LAK on r2SCAN geometries run on amorphous In-Ga-Zn oxide (In:Ga:Zn = 10:1:1), Zn atom (bonded to 4 O at 1.87 to 2.20 Å), defect-free, quenched sample 1 (remark: such values missed their lab check; a learned potential made the glass) finished: quadrupole coupling C_Q of ⁶⁷Zn = 46.8 MHz
LAK on r2SCAN geometries run on low-density a-InGaZnO4 model with ρ = 5.53 g·cm⁻³, Zn atom (bonded to 4 O; 3.31 Å from the defect) at an O vacancy holding one H (charge +1; as H on metal; the missing O was bonded to 3 In and 1 Zn; nearest metals In at 1.8 Å, In at 2.5 Å, In at 2.8 Å, In at 2.9 Å and Zn at 3.0 Å) (remark: such values missed their lab check; a learned potential made the glass) finished: quadrupole coupling C_Q of ⁶⁷Zn = -25.6 MHz